Computed values

## rhombohedral BiF6Ga (R-3, No. 148), -1% (11-20) biaxial strain
HSE06 results
frequency of the lowest Γ-point optical mode (negative values denote imaginary frequencies): 81.89 cm-1